Calculations on Co3Fe2Mn (P4/mmm, no. 123) with r2SCAN (remark: 37% if the elements aren't told apart) yield an area fraction of the dominant facet family in the Wulff shape of 22 %.

With r2SCAN+rVV10, we obtain for AsBeFO4Sr (Cc, no. 9) a net spin moment of 0.00 μB per atom.

Calculations on olivine-type CaGeMnO4 with r2SCAN+U yield a net spin moment of 0.00 μB per atom.

With r2SCAN, we obtain for the (110) surface plane of B3 MgSe an E_surf of 0.54 J/m^2.

With HSE06, we obtain for Bi4STe5 (Cm, no. 8) a calculated smallest direct gap of 0.86 eV and a calculated E_gap with SO coupling of 0.00 eV.

With r2SCAN+rVV10, we obtain for AuInSe2 (I-42m, no. 121) a G-modulus of 9 GPa and an E of 24 GPa.

With HSE06, we obtain for Mg2O8Sn3 (P63mc, no. 186) an E_f of -1.98 eV/atom.

Calculations on RbNa3Tl (Cmmm) with r2SCAN+rVV10 yield a minimum site-exchange energy of two unlike atoms of 0.19 eV.

With HSE06, as a correction to r2SCAN+rVV10, we obtain for the (101) surface plane of La2O5Zr (Pnma, no. 62) a HSE06 ionisation potential (IP) of 6.22 eV and a depth of the HSE06 conduction band edge below the vacuum level at the most stable surface of 1.02 eV.

With G0W0@r2SCAN (with r2SCAN's spin-orbit coupling added), we obtain for MgZnTeSe (R3m) a calculated lowest direct G₀W₀ quasiparticle gap including SOC of 2.83 eV and a calculated G0W0+SOC direct–fundamental gap difference of 0.00 eV.

Calculations on HfN5Y4 (Immm, no. 71) with LDA yield a bulk modulus B_0 of 204 GPa.

Calculations on the (015) surface of Pd4Ag3 (Immm) with r2SCAN yield an E_surf of 1.36 J/m^2.

With r2SCAN, we obtain for Ir4Mg3U (P4/mmm, no. 123) an E_f of -0.54 eV/atom.

Calculations on Ni2SiTe2 (P63/mmc, no. 194) with r2SCAN+rVV10 yield a volumetric mass density of 6.68 g/cm³, a decomposition energy (negative if stable) of 70 meV atom⁻¹, a cohesive energy of 4.20 eV/atom and a DOS(E_F) of 0.39 per eV per atom.

Calculations on AgAs8O32Sr3Zr4 (P1, no. 1) with r2SCANh yield a volumetric mass density of 4.32 g/cm³ and a decomposition energy (negative if stable) of 38 meV atom⁻¹.

Calculations on the (20-21) surface of Ti6GaGe (P-6m2) with r2SCAN yield an E_surf of 1.97 J/m^2.

Calculations on GeMg2Rh (P63/mmc, no. 194) with r2SCAN yield a bulk modulus B_0 of 96 GPa.

With HSE06, we obtain for Ca2HfO4 (Pbam, no. 55) a net spin moment of 0.00 μB per atom.

With r2SCAN (on a learned potential's structures, which DFT didn't relax again where its forces were small, with any size correction from that potential's own relaxations), we obtain for C2Li2O4 (P21/c, no. 14) (ion: Cu, by: interstitial, directions: 1) a migration energy E_m of Cu_i along the easiest route of 0.526 eV.

With r2SCAN, we obtain for CdGa2N4Sn (I-42m, no. 121) a G-modulus of 75 GPa and an E of 194 GPa.

With r2SCAN+rVV10, we obtain for Ag2HgSSe3Sn (P1, no. 1) a V/N of 26.1 A^3/atom.

With r2SCAN, we obtain for Ga4MnO8 (C2/m, no. 12) an elongation of the equilibrium morphology of 1.14, a Wulff shape flatness of 1.427, an area fraction of the dominant facet family in the Wulff shape of 37 %, an average surface energy γ_avg of the Wulff particle of 1.25 J/m^2, a formation energy E_f of 5 nm NPs of -1.946 eV/atom and a sphericity of the Wulff shape of 0.89.

Calculations on Cu4Ge4La3 (Immm, no. 71) with r2SCAN yield a bulk modulus B_0 of 91 GPa.

With r2SCAN, we obtain for parakeldyshite (Na2ZrSi2O7) (P-1) a G-modulus of 39 GPa and an E of 95 GPa.